First-principles data

hexagonal Pd$_6$Sn$_2$Te (P-62m, hexagonal), neutral Pd on the Sn site (Pd$_\text{Sn}$), 27-atom cell, from the pure elements by r²SCAN-L (remark: doubtful: it includes the strain energy of another functional's geometry) => defect formation enthalpy ΔH$_f$ 0.9 eV
cubic Ti$_6$PdIn (Pm-3, cubic), neutral Ti on the Pd site (Ti$_\text{Pd}$), 32-atom cell, from the pure elements by r²SCAN-L (remark: doubtful: it includes the strain energy of another functional's geometry) => defect formation enthalpy ΔH$_f$ 2.1 eV
monoclinic TaSn$_3$SSe$_7$ (Pm, monoclinic), neutral Se vacancy defect (Vac$_\text{Se}$) (site 3 of 7), 24-atom cell, from the pure elements by HSE06+D3(BJ) (remark: doubtful: it includes the strain energy of another functional's geometry) => defect formation enthalpy ΔH$_f$ 2.1 eV
trigonal InAl$_2$P$_3$ (P3m1, trigonal), neutral P vacancy defect (Vac$_\text{P}$) (site 4 of 6), 48-atom cell, from the pure elements by HSE06 (remark: doubtful: it includes the strain energy of another functional's geometry) => defect formation enthalpy ΔH$_f$ 2.6 eV
monoclinic LaScO$_3$ (P2$_1$/m, monoclinic), neutral Sc on the La site (Sc$_\text{La}$), 30-atom cell, from the pure elements by r2SCAN => defect formation enthalpy ΔH$_f$ 1.1 eV
cubic LiTiIrSi (F-43m, cubic), neutral Si vacancy defect (Vac$_\text{Si}$), 64-atom cell, from the pure elements by r2SCAN => defect formation enthalpy ΔH$_f$ 4.8 eV
tetragonal RhPt (I4$_1$/amd, tetragonal), neutral Pt vacancy defect (Vac$_\text{Pt}$), 32-atom cell, Pt-rich by HSE06 (remark: doubtful: it includes the strain energy of another functional's geometry) => defect formation enthalpy ΔH$_f$ 1.4 eV
tetragonal PtPd$_{12}$In$_3$ (P4/mmm, tetragonal), neutral In vacancy defect (Vac$_\text{In}$) (site 2 of 2), 32-atom cell, from the pure elements by MACE-MPA-0 (machine-learned potential) => defect formation enthalpy ΔH$_f$ 3.2 eV
tetragonal Rb$_2$SiH$_5$F (I4mm, tetragonal), neutral Rb vacancy defect (Vac$_\text{Rb}$), 36-atom cell, from the pure elements by SevenNet-l3i5 (machine-learned potential) => defect formation enthalpy ΔH$_f$ 1.3 eV
cubic Cu$_6$SnO$_8$ (Fm-3m, cubic), neutral Cu self-interstitial (Cu$_\text{i}$), 30-atom cell, from the pure elements by r²SCAN+SOC (remark: doubtful: it includes the strain energy of another functional's geometry) => defect formation enthalpy ΔH$_f$ 2.0 eV
rhombohedral Hf$_4$Zr$_3$C$_7$ (R-3m, rhombohedral), neutral Zr vacancy defect (Vac$_\text{Zr}$) (site 2 of 2), 42-atom cell, from the pure elements by HSE06 (remark: doubtful: it includes the strain energy of another functional's geometry) => defect formation enthalpy ΔH$_f$ 10.9 eV
orthorhombic MgPt$_3$ (Cmmm, orthorhombic), neutral Mg on the Pt site (Mg$_\text{Pt}$) (next to 4 Mg and 8 Pt), 32-atom cell, Pt-rich by TM (remark: doubtful: it includes the strain energy of another functional's geometry) => defect formation enthalpy ΔH$_f$ 1.6 eV
cubic TiPdNiAl (F-43m, cubic), neutral Ni vacancy defect (Vac$_\text{Ni}$), 32-atom cell, from the pure elements by PET-OMat-S (machine-learned potential) => defect formation enthalpy ΔH$_f$ 1.2 eV
Ca2Ga7Ge (P-4m2), neutral Ga interstitial, 30-atom cell, from the pure elements by PBEsol => defect formation enthalpy ΔH$_f$ 1.9 eV
YWN3 (Cmcm), neutral W interstitial, 30-atom cell, from the pure elements by LDA (remark: doubtful: it includes the strain energy of another functional's geometry) => defect formation enthalpy ΔH$_f$ 3.4 eV
orthorhombic CdZnSeTe (I2$_1$2$_1$2$_1$, orthorhombic), neutral Te on the Zn site (Te$_\text{Zn}$), 32-atom cell, from the pure elements by PET-MAD-S 1.6 (machine-learned potential) => defect formation enthalpy ΔH$_f$ 3.2 eV
tetragonal Zr$_2$Sb (I4/mmm, tetragonal), neutral Zr vacancy defect (Vac$_\text{Zr}$) (8-fold site), 30-atom cell, Zr-rich by PBEsol => defect formation enthalpy ΔH$_f$ 1.4 eV
rhombohedral In$_4$Ga$_3$Sb$_7$ (R3, rhombohedral), neutral Ga vacancy defect (Vac$_\text{Ga}$), 28-atom cell, from the pure elements by LDA (remark: doubtful: it includes the strain energy of another functional's geometry) => defect formation enthalpy ΔH$_f$ 2.5 eV
rhombohedral Ga$_7$P$_6$As (R3, rhombohedral), neutral Ga vacancy defect (Vac$_\text{Ga}$) (site 2 of 3), 28-atom cell, from the pure elements by PET-OMat-S (machine-learned potential) => defect formation enthalpy ΔH$_f$ 4.0 eV
TiSi2C3 (Cm), neutral Si vacancy (site 2 of 4), 48-atom cell, from the pure elements by HSE06 => defect formation enthalpy ΔH$_f$ 5.6 eV
orthorhombic Na$_2$Ga$_2$GeS$_6$ (Fdd2, orthorhombic), neutral Na self-interstitial (Na$_\text{i}$), 44-atom cell, from the pure elements by PBEsol => defect formation enthalpy ΔH$_f$ -0.1 eV
tetragonal AgCu$_2$I$_4$ (I-4, tetragonal), neutral Ag on the Cu site (Ag$_\text{Cu}$) (site 1 of 2), 35-atom cell, from the pure elements by MACE-MPA-0 (machine-learned potential) => defect formation enthalpy ΔH$_f$ 0.0 eV
Zr10Si7 (P-31m), neutral C interstitial, 34-atom cell, Si-rich by PBEsol => defect formation enthalpy ΔH$_f$ -1.0 eV
rhombohedral Ga$_4$BAs$_5$ (R3m, rhombohedral), neutral B vacancy defect (Vac$_\text{B}$), 40-atom cell, from the pure elements by PBEsol (remark: doubtful) => defect formation enthalpy ΔH$_f$ 0.1 eV
triclinic InGa$_6$As$_4$Sb$_3$ (P1, triclinic), neutral Sb on the Ga site (Sb$_\text{Ga}$) (site 2 of 6), 28-atom cell, from the pure elements by HSE06 (remark: doubtful: it includes the strain energy of another functional's geometry) => defect formation enthalpy ΔH$_f$ 2.4 eV
monoclinic NaIn$_2$GaI$_4$ (P2/m, monoclinic), neutral Na vacancy defect (Vac$_\text{Na}$), 32-atom cell, from the pure elements by HSE06 (remark: doubtful: it includes the strain energy of another functional's geometry) => defect formation enthalpy ΔH$_f$ 2.4 eV
trigonal Ba$_2$SeH$_2$ (P-3m1, trigonal), neutral H vacancy defect (Vac$_\text{H}$), 30-atom cell, from the pure elements by PBEsol => defect formation enthalpy ΔH$_f$ 1.0 eV
trigonal ordered ZnS$_{0.125}$Se$_{0.875}$ (P3m1, trigonal), neutral Se vacancy defect (Vac$_\text{Se}$) (site 5 of 7), 48-atom cell, from the pure elements by MS0 (remark: doubtful: it includes the strain energy of another functional's geometry) => defect formation enthalpy ΔH$_f$ 3.8 eV
cubic VCrMnGe (F-43m, cubic), neutral Cr on the vanadium site (Cr$_\text{V}$), 32-atom cell, from the pure elements by r2SCAN (remark: doubtful: the run may have ended in a false, metastable or unconverged electronic or spin state) => defect formation enthalpy ΔH$_f$ 1.5 eV
tetragonal ordered Mg$_7$In$_{0.5}$Ga$_{0.5}$ (P4/mmm, tetragonal), neutral N interstitial (N$_\text{i}$), 64-atom cell, from the pure elements by SG4 (remark: doubtful: it includes the strain energy of another functional's geometry) => defect formation enthalpy ΔH$_f$ -1.2 eV
RuNiGe4 (Fmmm), neutral Ge vacancy, 24-atom cell, from the pure elements by PBEsol => defect formation enthalpy ΔH$_f$ 1.5 eV
Au7Bi (Fm-3m), neutral Au vacancy (next to 10 Au and 2 Bi), 32-atom cell, Au-rich by r2SCAN => defect formation enthalpy ΔH$_f$ 0.0 eV